r2SCAN on HSE06 geometries gives a Hf interstitial (Hf_i) in monoclinic HfO2 (P21/c) (charge +3, spin 1/2, about C1 symmetry, nucleus: O with 4 Hf at 2.03 to 2.29 Å, 4.29 Å from the atom with the most spin) (remark: in a test radical the isotropic part was over 25% off the all-electron value) an isotropic ¹⁷O hyperfine coupling a of -3.12 MHz and an axial ¹⁷O hyperfine coupling b (A∥ = a + 2b) of -3.29 MHz.